Simulation summary

hydroxyl-covered hexagonal La$_2$O$_3$(0001) bearing 10.0 OH groups per square nanometer, surface O atom (bonded to H and 2 La, and to Al of the adsorbate; 0.2 Å above the adsorbate-free surface's top heavy atom) beside the adsorbed product of the step O-AlCl2* + H2O → O-AlCl(OH)* + HCl (earlier: AlCl3 monomer binds at O-H and loses Cl as HCl), surface concentration Γ = 0.83 nm⁻² by r2SCAN on r2SCAN+rVV10 geometries (remark: one of several forms of this termination; the surface is metastable, as it has a lower form; the product may have lower forms) => Bader charge of O (ground state) -1.45 e
surface-fluorinated monoclinic HfO$_2$(001) bearing 7.6 bridging fluorine atoms per square nanometer, surface O atom (bonded to 2 Hf, and to Hf of the adsorbate; 0.2 Å below the adsorbate-free surface's top heavy atom) beside intact adsorbed Hf(NMe2)4, surface concentration Γ = 0.95 nm⁻² by r2SCAN on r2SCAN+rVV10 geometries (remark: one of several forms of this termination; the surface is metastable, as it has a lower form) => Bader charge of O (ground state) -1.29 e, Bader charge of O (with the core hole, counting its charge) -0.78 e
(-111)-oriented monoclinic ZrO$_2$ after surface hydroxylation (4.5 × 10¹⁴ OH/cm² in bridging sites), surface O atom (bonded to 3 Zr, and to Zr of the adsorbate; 0.8 Å below the adsorbate-free surface's top heavy atom) beside intact adsorbed ZrCp(NMe2)3, surface concentration Γ = 0.75 nm⁻² by r2SCAN on r2SCAN+rVV10 geometries (remark: partly dissociated, with a bond stretched by over 18%; a bond of the surface opens) => Bader charge of O (ground state) -1.36 e, Bader charge of O (with the core hole, counting its charge) -0.84 e
bare a-Al$_2$O$_3$, surface O atom (bonded to H and 2 Al; level with the adsorbate-free surface's top heavy atom) beside reacted EtSH (split into C2H5S (on Al) and H (on O)), surface concentration Γ = 0.90 nm⁻² by r2SCAN on r2SCAN+rVV10 geometries (remark: one small patch, and a learned potential made the glass; other products may be lower) => Bader charge of O (ground state) -1.47 e, Bader charge of O (with the core hole, counting its charge) -0.91 e